| formula | symmetry | system | functional | remark | result | experimental value |
|---|---|---|---|---|---|---|
| CuAu-I ordered InGaAs2 | - | +1.5% biaxial strain in the (001) plane, other dimensions held | r²SCAN | doubtful: the gap is so narrow that the bands may be crossed or inverted | calculated direct band gap 0.126 eV | Ga0.5In0.5As (alloy, F-43m): band gap = 0.72 eV (polycrystal, 300 K, direct, n = 5e16 to 2.5e18 cm-3, photoconductivity) |
| TiSe | P63/mmc | +1.2% biaxial strain in the (0001) plane | GGA-PBEsol | - | calculated E_gap 0.00 eV | - |